Simulation summary

With PBEsol, we obtain for ordered MgS0.5Te0.5 (R3m) a theoretical smallest valence-to-conduction band gap at the same k-point of 1.394 eV.
Calculations on Hf2AlSi2 (Immm) with PBEsol yield an average volume per atom of 16.4 A^3/atom.
With PBEsol, we obtain for Bi2O2Te (I4/mmm) (+2.4% biaxial strain in the (100) plane) an average volume per atom of 20.4 A^3/atom.
Calculations on Ta4SrO11 (P6_322) (+1% uniaxial strain along [1-100]) with HSE06 yield a theoretical energy gap of 5.05 eV.